Simulation summary

Task: estimate the HSE06 hybrid DFT result for Ag₂₂Cd₁₄Zn₈S₉ in P4̄m2.
Answer: calculated band-gap energy 0.0 eV